| crystal | case | method | remark | result |
|---|---|---|---|---|
| fluorinated monoclinic HfO2(-111), with 18.3 F per nm² | one impact of a neutral 25 eV Kr atom, incident along the normal, on a line that passes 1.14 Å from F 1.0 Å above the top and 1.30 Å from Hf 0.5 Å below the top, slab at 0 K, depths below the host's highest atom, negative above it | r2SCAN molecular dynamics | one trajectory, not a mean | depth coordinate of the projectile at time 55.2 fs -0.80 Å; depth coordinate of the projectile at time 74.2 fs -0.53 Å; depth coordinate of the projectile at time 134.2 fs -1.22 Å; depth coordinate of the projectile at time 181.8 fs -2.34 Å; depth coordinate of the projectile at time 205.8 fs -2.94 Å; depth coordinate of the projectile at time 253.8 fs -4.18 Å |
| WS2 monolayer | one impact of a neutral 25 eV H atom, θ = 0°, impact parameters 0.49 Å to the topmost S and 1.42 Å to W 1.6 Å below the top, T = 0 K, depth z positive into the slab from the highest host atom, z < 0 above it | r2SCAN molecular dynamics | the pseudopotentials make the closest collision's repulsion too low; one trajectory, not a mean | depth coordinate of the projectile at time 0.1 fs -2.96 Å; depth coordinate of the projectile at time 1 fs -2.33 Å; depth coordinate of the projectile at time 2 fs -1.70 Å; depth coordinate of the projectile at time 2.9 fs -1.07 Å; depth coordinate of the projectile at time 4.1 fs -0.42 Å; depth coordinate of the projectile at time 5.2 fs -0.25 Å |
| monolayer of WSe2 | one impact of a neutral 25 eV H atom, incident along the normal, aimed at a point 0.1 Å from the highest W atom, on a line that passes 1.84 Å from Se at the top and 1.87 Å from Se at the top, slab at 0 K, depths below the host's highest atom, negative above it | r2SCAN molecular dynamics | one trajectory, not a mean | depth coordinate of the projectile at time 0.1 fs -2.56 Å; depth coordinate of the projectile at time 1 fs -1.93 Å; depth coordinate of the projectile at time 1.9 fs -1.30 Å; depth coordinate of the projectile at time 2.9 fs -0.67 Å; depth coordinate of the projectile at time 3.8 fs -0.04 Å; depth coordinate of the projectile at time 4.7 fs 0.58 Å |
| free monolayer of h-BN | one impact of a neutral 25 eV Ar atom, incident along the normal, aimed at a point 0.1 Å from the middle of the widest gap between the top atoms, on a line that passes 1.35 Å from N at the top and 1.38 Å from B at the top, slab at 0 K, depths below the host's highest atom, negative above it | r2SCAN molecular dynamics | one trajectory, not a mean | depth coordinate of the projectile at time 1.2 fs -3.22 Å; depth coordinate of the projectile at time 7.1 fs -2.57 Å; depth coordinate of the projectile at time 13 fs -1.93 Å; depth coordinate of the projectile at time 20.6 fs -1.24 Å; depth coordinate of the projectile at time 22 fs -1.15 Å; depth coordinate of the projectile at time 49.1 fs -0.84 Å |
| reconstructed a-Al2O3 surface with F | one impact of a neutral 50 eV Ar atom, θ = 0° from the surface normal, impact parameter b = 0.41 Å (Al, depth 1.6 Å) and 1.94 Å (O, depth 0.8 Å), T_slab = 0 K, depth = 0 at the topmost host atom, negative above | r2SCAN molecular dynamics | one trajectory, not a mean; a learned potential made the glass | depth coordinate of the projectile at time 0.8 fs -2.24 Å; depth coordinate of the projectile at time 5 fs -1.59 Å; depth coordinate of the projectile at time 9.2 fs -0.94 Å; depth coordinate of the projectile at time 13.4 fs -0.30 Å; depth coordinate of the projectile at time 18.7 fs 0.39 Å; depth coordinate of the projectile at time 19.6 fs 0.47 Å |
| OCH3-bearing α-cristobalite SiO2(101), 4.9 per nm² | one impact of a neutral 50 eV Ar atom, normal incidence, trajectory passing 2.00 Å from a H atom 1.9 Å above the top and 1.51 Å from a H atom 0.6 Å above the top, slab at 0 K, depth measured down from the host's highest atom, negative above it | r2SCAN molecular dynamics | the slab is thin for this impact; one trajectory, not a mean | depth coordinate of the projectile at time 26.2 fs -0.20 Å; depth coordinate of the projectile at time 30.6 fs 0.44 Å; depth coordinate of the projectile at time 49 fs 3.00 Å; depth coordinate of the projectile at time 68.4 fs 5.21 Å; depth coordinate of the projectile at time 117.7 fs 4.02 Å; depth coordinate of the projectile at time 253.4 fs 4.02 Å |
| initially bare Si(100), with buckled dimers (p(2×2)), after adding 10.2 Cl per nm² | one impact of a neutral 25 eV Kr atom, incident along the normal, on a line that passes 1.55 Å from Cl 0.7 Å below the top and 1.81 Å from Cl 1.9 Å below the top, slab at 0 K, depths below the host's highest atom, negative above it | r2SCAN molecular dynamics | one trajectory, not a mean | depth coordinate of the projectile at time 1.3 fs -2.83 Å; depth coordinate of the projectile at time 9.8 fs -2.19 Å; depth coordinate of the projectile at time 18.4 fs -1.54 Å; depth coordinate of the projectile at time 27.2 fs -0.89 Å; depth coordinate of the projectile at time 34.7 fs -0.38 Å; depth coordinate of the projectile at time 36.7 fs -0.25 Å |